Calculations on Ca$_{2}$AlF$_{7}$ (space group C2/m, #12) with r²SCAN+rVV10 yield a density of 3.15 g/cc, an energy relative to competing phases of 34 meV/atom and a cohesive energy of 5.54 eV/atom. With PBEsol, we obtain for YNi$_{2}$P$_{2}$ (space group P4/nmm, #129) a density of 6.42 g/cc and a N(E$_{F}$) of 0.32 per eV per atom. As measured, Ni3S4 (Fd-3m) has a density of 4.732 g/cm³ (spinel, from unit cell). With PBE, we obtain for polydymite (trinickel tetrasulfide) a density of 4.78 g/cc, an energy relative to competing phases of -66 meV/atom, a cohesive energy of 4.17 eV/atom and a N(E$_{F}$) of 0.65 per eV per atom. Calculations on BaMg2Al2N4 (space group Cm) with r²SCAN yield a density of 4.25 g/cc, an energy relative to competing phases of 6 meV/atom and a cohesive energy of 4.74 eV/atom. Calculations on TbNiC$_{2}$ (space group Amm2, #38) with r²SCAN yield a density of 8.24 g/cc, an energy relative to competing phases of -89 meV/atom and a N(E$_{F}$) of 0.28 per eV per atom. Calculations on KBCl4 (space group I-42m) with r²SCAN+rVV10 yield a density of 2.03 g/cc, an energy relative to competing phases of -47 meV/atom and a cohesive energy of 3.67 eV/atom. In the lab, Li2TeO4 (tetragonal, distorted inverse spinel, P4122) shows a density of 4.48 g/cm³ (measured density). With r²SCAN, we obtain for lithium tellurate (space group P2, #3) a density of 4.50 g/cc and a cohesive energy of 4.06 eV/atom. With r²SCAN, we obtain for NaBa$_{2}$VO$_{5}$ (space group P2$_{1}$/m, #11) a density of 4.76 g/cc and an energy relative to competing phases of 14 meV/atom.